DFT results

We ran r²SCAN on P substituting for W at the coincidence interface of tetragonal WSi2(110) with Si-terminated 3C-SiC(111) (most stable site, one solute atom per 0.71 nm², matched at 4:9 surface cells, rotated by 0.2°, SiC strained by -1.7% and -2.5%) (remark: an idealized interface, with no sites tried inside the SiC) and found that its nearest Si neighbour distance from the P solute is 2.21 Å, its nearest C neighbour distance from the P solute is 2.93 Å, its Bader charge of the P solute is -1.67 e and its P solute Voronoi volume is 15.2 Å^3.
When a single Ni adatom on one layer of pseudomorphic Ni on Cu(100) is calculated with RPBE (remark: not checked against measurements; the added element's arrangement is assumed), the adatom migration barrier for hopping in the most favorable direction is 0.888 eV and the E_exch, barrier for swapping with a top-layer atom is 0.383 eV.
When Cs7O (space group P-6m2) (r2SCAN structure) is calculated with HSE06 + Boltzmann transport with a constant relaxation time (remark: the same calculation in r2SCAN missed its lab check on Hall coefficients for a constant mean free path), the ordinary R_H at 295 K (H ∥ a, low-field limit, negative if electron-like) is -15.8 ×10⁻¹⁰ m³/C, the low-field ordinary Hall coeff. (295 K, B ∥ c, n-type negative) is -4.42 ×10⁻¹⁰ m³/C and the ordinary R_H at 295 K (low-field limit, directional average, negative if electron-like) is -12.0 ×10⁻¹⁰ m³/C.
We ran LAK on r2SCAN geometries on a Zn atom (bonded to 3 O; to 4 O without the defect; 2.47 Å from the defect) at an O vacancy (charge 0; the missing O was bonded to 2 In and 1 Zn; nearest metals In at 2.1 Å, In at 2.2 Å, Zn at 2.5 Å, Zn at 2.8 Å and Zn at 3.6 Å) in InGaZnO4 (amorphous, low density, 4.75 g/cm³) (remark: such values missed their lab check; a learned potential made the glass) and found that its electric quadrupole interaction constant C_Q(⁶⁷Zn) is 58.1 MHz.